Compound; Case; Functional; Remark; Core-level Hf 4f7/2 binding-energy shift (relative to the substrate's own line) [eV]
bare, unpassivated (-111) surface of the monoclinic polymorph of HfO2; "surface Hf atom (bonded to 6 O, and to 2 C of the adsorbate; 1.1 Å below the adsorbate-free surface's top heavy atom) beside intact adsorbed C2H4, 0.76 nm⁻² coverage"; HSE06 ΔSCF on r2SCAN+rVV10 geometries; "its lab check passed, but had no case like this; less sure for a transition metal in a compound"; 0.34